Relaxed structures from a DFT study of an ordered monolayer of the carboxylic acid C7HF5O2 (R-COOH → RCOO* + H*, R = pentafluorophenyl, H* on a surface anion) on bare monoclinic WO3(001)

They can include metastable forms, forms that only their symmetry keeps from distorting, and reference structures, such as a clean host or a free molecule. Many lattices were held, and may come from another functional. Learned potentials proposed many of the starting structures, and made any amorphous part.

A slab (14 C, 10 F, 2 H, 52 O and 16 W atoms), relaxed in rev-vdW-DF2 with the first 32 atoms held:
94
Lattice="5.1873 5.2081 0 -5.2289 5.2081 0 0 0 42" pbc="T T F"
O -1.098 1.441 1.007
O -0.805 6.32 1
O -2.29 4.812 2.746
O 2.88 4.854 2.699
W -1.08 6.256 2.661
W 4.048 6.331 2.661
O -4.856 5.127 2.781
O -2.564 7.489 2.782
O 0.109 2.528 3.24
O 0.368 5.108 3.168
O 2.628 7.508 3.171
O 0.051 7.768 3.194
W 1.564 3.659 3.407
W -3.744 3.763 3.408
O 4.067 5.947 4.964
O -1.424 6.228 4.975
O 1.916 3.687 5.095
O -3.694 4.072 5.104
W -1.072 1.102 6.664
O 0.459 2.131 6.727
O -2.209 2.538 6.728
O 0.05 4.708 6.725
W -1.014 6.202 6.665
O 0.395 7.387 6.666
O 2.626 5.152 7.223
O -2.19 7.699 7.233
O -0.018 9.959 7.222
W 1.601 3.622 7.293
W -3.709 3.694 7.293
O -2.533 5.107 7.284
O -0.984 1.367 8.868
O -0.675 6.237 8.857
O 1.2 3.581 9.013
O 1.519 8.444 8.998
O -2.027 4.607 10.638
O 3.126 4.65 10.555
O -4.62 5.117 10.611
W 4.245 6.14 10.587
W -1.024 6.19 10.593
O -2.553 7.261 10.646
O 0.552 5.153 11.112
O 0.033 7.741 11.122
O 0.093 2.481 11.204
W 1.583 3.598 11.161
O 2.696 7.225 11.153
W 1.617 8.744 11.17
O 4.29 5.72 12.77
O -1.322 6.107 12.782
O 1.988 3.599 12.885
O -3.541 3.933 12.889
W -0.94 0.945 14.482
O 0.097 2.483 14.462
W -1.048 6.189 14.522
O 2.666 7.2 14.494
O 0.545 5.136 14.614
O 0.026 7.739 14.6
O -2.587 7.21 14.984
W 1.615 3.613 15.053
O -2.005 4.616 15.056
O 3.165 4.647 15.101
O -4.644 5.139 15.147
W 1.627 8.708 15.103
O -1.186 1.4 16.703
H -4.293 5.699 16.735
O 1.164 3.56 16.75
O -0.849 6.449 16.841
O 1.633 8.382 16.795
H -0.012 4.178 17.411
O 0.745 0.761 17.694
C -0.48 1.239 17.715
C -1.007 5.817 17.9
O -0.695 4.56 18.094
F 2.12 5.646 18.551
F -0.426 8.531 18.679
C -1.021 1.558 19.057
C -1.515 6.454 19.151
C 2.872 6.362 19.408
C -1.123 7.747 19.521
F 0.932 2.76 19.7
F -2.735 4.496 19.792
C -0.282 2.262 20.013
C -2.238 5.712 20.1
C 2.356 6.608 20.676
C -1.354 8.239 20.805
F 1.131 6.15 21.013
F -0.881 9.453 21.163
C -0.792 2.538 21.276
C -2.51 6.205 21.37
C -2.07 2.093 21.614
C -2.046 7.469 21.735
F -0.071 3.259 22.159
F -3.24 5.477 22.241
F 2.616 7.554 22.832
F -2.29 7.951 22.962

A slab (14 C, 10 F, 2 H, 52 O and 16 W atoms), relaxed in rev-vdW-DF2 with the first 32 atoms held:
94
Lattice="5.1873 5.2081 0 -5.2289 5.2081 0 0 0 42" pbc="T T F"
O -1.098 1.441 1.007
O -0.805 6.32 1
O -2.29 4.812 2.746
O 2.88 4.854 2.699
W -1.08 6.256 2.661
W 4.048 6.331 2.661
O -4.856 5.127 2.781
O -2.564 7.489 2.782
O 0.109 2.528 3.24
O 0.368 5.108 3.168
O 2.628 7.508 3.171
O 0.051 7.768 3.194
W 1.564 3.659 3.407
W -3.744 3.763 3.408
O 4.067 5.947 4.964
O -1.424 6.228 4.975
O 1.916 3.687 5.095
O -3.694 4.072 5.104
W -1.072 1.102 6.664
O 0.459 2.131 6.727
O -2.209 2.538 6.728
O 0.05 4.708 6.725
W -1.014 6.202 6.665
O 0.395 7.387 6.666
O 2.626 5.152 7.223
O -2.19 7.699 7.233
O -0.018 9.959 7.222
W 1.601 3.622 7.293
W -3.709 3.694 7.293
O -2.533 5.107 7.284
O -0.984 1.367 8.868
O -0.675 6.237 8.857
O 1.2 3.586 9.014
O 1.499 8.448 9
O -2.052 4.602 10.619
O 3.113 4.662 10.557
O -4.642 5.115 10.637
W -1.047 6.172 10.581
W 4.226 6.159 10.593
O -2.559 7.264 10.632
O 0.53 5.146 11.136
O 2.679 7.234 11.138
O 0.014 7.726 11.144
O 0.093 2.481 11.216
W 1.587 3.602 11.178
W 1.579 8.745 11.178
O 4.239 5.754 12.778
O -1.416 6.072 12.756
O 2.028 3.59 12.891
O -3.55 3.921 12.902
W -0.966 6.078 14.448
W -0.877 0.924 14.506
O 0.667 1.97 14.525
O -2.007 2.419 14.533
O 0.522 7.194 14.5
O 0.152 4.591 14.632
W 1.729 3.507 15.13
O 2.78 5.059 15.088
O -1.975 7.575 15.133
W 1.671 8.689 15.123
O 0.106 9.799 15.107
O -2.373 5.002 15.217
O -0.767 1.442 16.716
O 1.341 3.455 16.821
O 1.595 8.223 16.775
H -0.541 9.542 16.848
H 0.546 4.761 17.549
C -0.509 0.789 17.749
O -0.497 9.887 17.78
O 0.041 5.479 18.038
F -1.657 3.269 18.587
F -1.693 7.374 18.596
O 2.143 5.923 18.748
C 0.938 6.099 18.832
C -0.209 1.43 19.043
C -0.81 2.644 19.411
F -3.886 4.92 19.677
C -0.951 7.574 19.704
C 0.31 6.978 19.86
C 0.647 0.825 19.981
F 2.547 3.797 20.485
C -0.606 3.206 20.667
C -1.481 8.421 20.672
F -1.225 4.354 21.01
C 0.991 7.245 21.059
C 0.858 1.379 21.239
F 2.186 6.677 21.328
C 0.22 2.568 21.588
C -0.776 8.673 21.847
C 0.465 8.072 22.047
F -3.513 6.008 22.105
F 0.44 3.119 22.79
F 3.938 4.287 22.777
F 1.145 8.291 23.187

A slab (14 C, 10 F, 2 H, 52 O and 16 W atoms), relaxed in rev-vdW-DF2 with the first 32 atoms held:
94
Lattice="5.1873 5.2081 0 -5.2289 5.2081 0 0 0 42" pbc="T T F"
O -1.098 1.441 1.007
O -0.805 6.32 1
O -2.29 4.812 2.746
O 2.88 4.854 2.699
W -1.08 6.256 2.661
W 4.048 6.331 2.661
O -4.856 5.127 2.781
O -2.564 7.489 2.782
O 0.109 2.528 3.24
O 0.368 5.108 3.168
O 2.628 7.508 3.171
O 0.051 7.768 3.194
W 1.564 3.659 3.407
W -3.744 3.763 3.408
O 4.067 5.947 4.964
O -1.424 6.228 4.975
O 1.916 3.687 5.095
O -3.694 4.072 5.104
W -1.072 1.102 6.664
O 0.459 2.131 6.727
O -2.209 2.538 6.728
O 0.05 4.708 6.725
W -1.014 6.202 6.665
O 0.395 7.387 6.666
O 2.626 5.152 7.223
O -2.19 7.699 7.233
O -0.018 9.959 7.222
W 1.601 3.622 7.293
W -3.709 3.694 7.293
O -2.533 5.107 7.284
O -0.984 1.367 8.868
O -0.675 6.237 8.857
O 1.212 3.583 9.015
O 1.521 8.455 9
W -0.945 0.95 10.59
O 3.141 4.653 10.573
O -4.618 5.131 10.627
W -1.019 6.191 10.595
O -2.025 4.61 10.662
O -2.554 7.256 10.654
O 0.566 5.162 11.102
O 2.688 7.231 11.149
O 0.026 7.75 11.106
O 0.089 2.5 11.193
W 1.592 3.601 11.162
W 1.608 8.755 11.177
O 4.302 5.784 12.78
O -1.268 6.106 12.787
O 1.99 3.588 12.885
O -3.581 3.911 12.903
W -0.894 0.935 14.508
O -1.952 2.474 14.535
W -0.921 6.092 14.516
O 0.686 1.939 14.644
O 0.14 4.549 14.62
O 0.607 7.184 14.564
O 2.737 5.119 14.985
O -1.948 7.671 14.985
W -3.508 3.505 15.13
W 1.733 3.513 15.077
O -2.44 5.06 15.087
O 0.068 9.779 15.16
H -0.545 9.515 16.709
O -0.963 1.368 16.79
O 1.497 3.55 16.814
O -0.754 6.167 16.811
O 1.723 8.323 16.812
H 1.202 4.818 17.543
O 4.385 4.494 17.66
C 4.155 5.79 17.755
C -0.215 6.131 17.924
O 0.938 5.575 18.207
F -2.921 5.504 18.539
F -0.464 3.22 18.718
C 3.828 6.251 19.125
C -0.906 6.635 19.149
C -2.208 6.213 19.437
C -1.038 2.34 19.552
F 2.781 4.183 19.725
F 1.013 7.831 19.895
C 3.216 5.41 20.069
C -0.218 7.332 20.146
C -2.769 6.412 20.698
C -1.241 2.752 20.866
F -3.994 5.917 20.984
F -0.855 3.986 21.257
C 2.969 5.821 21.373
C -0.772 7.565 21.399
C -2.051 7.083 21.683
C -1.836 1.89 21.782
F 2.337 4.999 22.236
F -0.094 8.275 22.325
F -2.597 7.283 22.892
F -2.066 2.295 23.038

A slab (7 C, 5 F, 1 H, 50 O and 16 W atoms), relaxed in rev-vdW-DF2 with the first 32 atoms held:
79
Lattice="5.1873 5.2081 0 -5.2289 5.2081 0 0 0 42" pbc="T T F"
O -1.098 1.441 1.007
O -0.805 6.32 1
O -2.29 4.812 2.746
O 2.88 4.854 2.699
W -1.08 6.256 2.661
W 4.048 6.331 2.661
O -4.856 5.127 2.781
O -2.564 7.489 2.782
O 0.109 2.528 3.24
O 0.368 5.108 3.168
O 2.628 7.508 3.171
O 0.051 7.768 3.194
W 1.564 3.659 3.407
W -3.744 3.763 3.408
O 4.067 5.947 4.964
O -1.424 6.228 4.975
O 1.916 3.687 5.095
O -3.694 4.072 5.104
W -1.072 1.102 6.664
O 0.459 2.131 6.727
O -2.209 2.538 6.728
O 0.05 4.708 6.725
W -1.014 6.202 6.665
O 0.395 7.387 6.666
O 2.626 5.152 7.223
O -2.19 7.699 7.233
O -0.018 9.959 7.222
W 1.601 3.622 7.293
W -3.709 3.694 7.293
O -2.533 5.107 7.284
O -0.984 1.367 8.868
O -0.675 6.237 8.857
O 1.193 3.594 9.013
O 1.503 8.462 9.002
O -2.051 4.618 10.647
O 3.109 4.662 10.559
W -1.052 6.199 10.581
W 4.219 6.159 10.593
O -2.57 7.274 10.61
O -4.644 5.122 10.668
O 0.523 5.156 11.144
O 2.674 7.232 11.122
O 0.013 7.739 11.132
O 0.081 2.489 11.212
W 1.569 3.612 11.173
W 1.59 8.754 11.193
O 4.21 5.773 12.793
O -1.424 6.152 12.751
O 2.009 3.582 12.887
O -3.523 3.876 12.922
W -1.004 6.114 14.45
O 0.633 1.983 14.524
W 4.315 6.075 14.529
O -2.01 2.406 14.629
O 0.114 4.607 14.561
O 0.508 7.192 14.63
W 1.665 3.529 15.096
O 2.741 5.054 15.056
O -2.03 7.598 15.115
O 0.139 9.797 15.05
O -2.374 5.021 15.225
W 1.693 8.674 15.194
O -0.781 1.232 16.734
O 1.24 3.503 16.793
O 1.695 8.292 16.873
H 0.136 3.066 17.793
C -1.056 1.585 17.895
F -1.114 9.168 17.868
O -0.536 2.654 18.451
C 3.277 4.593 18.71
C 3.244 5.995 18.771
C 2.488 3.808 19.545
F -2.675 7.673 19.481
C 2.375 6.588 19.702
F 2.289 7.922 19.819
C 1.615 4.421 20.442
C 1.552 5.814 20.515
F 0.839 3.673 21.241
F 0.702 6.4 21.379

A slab (7 C, 5 F, 1 H, 50 O and 16 W atoms), relaxed in rev-vdW-DF2 with the first 32 atoms held:
79
Lattice="5.1873 5.2081 0 -5.2289 5.2081 0 0 0 42" pbc="T T F"
O -1.098 1.441 1.007
O -0.805 6.32 1
O -2.29 4.812 2.746
O 2.88 4.854 2.699
W -1.08 6.256 2.661
W 4.048 6.331 2.661
O -4.856 5.127 2.781
O -2.564 7.489 2.782
O 0.109 2.528 3.24
O 0.368 5.108 3.168
O 2.628 7.508 3.171
O 0.051 7.768 3.194
W 1.564 3.659 3.407
W -3.744 3.763 3.408
O 4.067 5.947 4.964
O -1.424 6.228 4.975
O 1.916 3.687 5.095
O -3.694 4.072 5.104
W -1.072 1.102 6.664
O 0.459 2.131 6.727
O -2.209 2.538 6.728
O 0.05 4.708 6.725
W -1.014 6.202 6.665
O 0.395 7.387 6.666
O 2.626 5.152 7.223
O -2.19 7.699 7.233
O -0.018 9.959 7.222
W 1.601 3.622 7.293
W -3.709 3.694 7.293
O -2.533 5.107 7.284
O -0.984 1.367 8.868
O -0.675 6.237 8.857
O 1.191 3.575 9.012
O 1.519 8.459 9
O 3.109 4.643 10.532
O -4.634 5.115 10.648
W 4.217 6.132 10.577
W -1.019 6.203 10.597
O -2.558 7.258 10.637
O -2.031 4.617 10.666
O 0.544 5.143 11.127
O 2.686 7.223 11.13
O 0.033 7.741 11.12
O 0.085 2.465 11.225
W 1.569 3.582 11.172
W 1.621 8.759 11.191
O 4.196 5.679 12.735
O -1.328 6.151 12.802
O 2.009 3.576 12.888
O -3.519 3.884 12.919
W 4.296 6.03 14.447
O 0.155 4.582 14.523
W -0.944 6.137 14.525
O 0.6 1.936 14.563
O 0.561 7.24 14.553
O -1.972 2.36 14.708
O -2.048 7.619 15.048
W 1.65 3.523 15.088
O -2.391 5.008 15.147
O 2.762 5.057 15.115
O 0.112 9.823 15.133
W -3.485 3.48 15.202
O -0.511 6.096 16.731
O 1.226 3.44 16.787
O 1.709 8.349 16.886
H 0.183 4.098 17.726
C -0.89 5.69 17.848
F -0.989 8.547 17.852
O -0.468 4.564 18.372
C -1.818 6.466 18.7
C -1.82 7.872 18.663
F 2.607 4.761 19.431
C 2.574 3.416 19.483
C -2.722 5.843 19.581
F -2.804 4.505 19.664
C 1.681 2.772 20.336
C -3.592 6.585 20.374
F 0.858 3.489 21.114
F -4.47 5.966 21.185

A slab (7 C, 5 F, 1 H, 50 O and 16 W atoms), relaxed in rev-vdW-DF2 with the first 32 atoms held:
79
Lattice="5.1873 5.2081 0 -5.2289 5.2081 0 0 0 42" pbc="T T F"
O -1.098 1.441 1.007
O -0.805 6.32 1
O -2.29 4.812 2.746
O 2.88 4.854 2.699
W -1.08 6.256 2.661
W 4.048 6.331 2.661
O -4.856 5.127 2.781
O -2.564 7.489 2.782
O 0.109 2.528 3.24
O 0.368 5.108 3.168
O 2.628 7.508 3.171
O 0.051 7.768 3.194
W 1.564 3.659 3.407
W -3.744 3.763 3.408
O 4.067 5.947 4.964
O -1.424 6.228 4.975
O 1.916 3.687 5.095
O -3.694 4.072 5.104
W -1.072 1.102 6.664
O 0.459 2.131 6.727
O -2.209 2.538 6.728
O 0.05 4.708 6.725
W -1.014 6.202 6.665
O 0.395 7.387 6.666
O 2.626 5.152 7.223
O -2.19 7.699 7.233
O -0.018 9.959 7.222
W 1.601 3.622 7.293
W -3.709 3.694 7.293
O -2.533 5.107 7.284
O -0.984 1.367 8.868
O -0.675 6.237 8.857
O 1.205 3.58 9.015
O 1.515 8.462 9.002
O 3.123 4.647 10.558
W 4.223 6.149 10.58
W -1.017 6.191 10.597
O -2.554 7.253 10.65
O -2.032 4.612 10.67
O -4.631 5.122 10.653
O 0.553 5.147 11.127
O 2.682 7.226 11.124
O 0.026 7.741 11.12
O 0.085 2.481 11.208
W 1.584 3.584 11.18
W 1.607 8.758 11.19
O 4.231 5.748 12.741
O -1.313 6.125 12.812
O 2.005 3.559 12.898
O -3.541 3.87 12.923
O 0.155 4.549 14.548
W -0.948 6.075 14.537
W 4.278 6.066 14.46
O 0.558 7.208 14.579
O 0.608 1.936 14.684
O -1.978 2.389 14.717
W 1.69 3.503 15.125
O -2.427 5.006 15.13
O 2.754 5.081 15.07
O -2.018 7.615 15.066
O 0.08 9.819 15.121
W 1.648 8.686 15.199
O -0.544 5.992 16.748
O 1.38 3.55 16.844
O 1.624 8.34 16.885
H 1.061 4.715 17.851
C -0.224 6.126 17.939
F -3.032 6.171 18.074
O 0.729 5.426 18.51
C -0.952 7.048 18.845
C -2.354 7.033 18.857
C 2.148 2.641 19.719
C -0.294 7.914 19.729
F 0.805 2.575 19.752
F 1.048 7.957 19.78
C 2.824 3.526 20.559
C -1.009 8.773 20.559
F 2.134 4.332 21.38
F -0.365 9.63 21.373
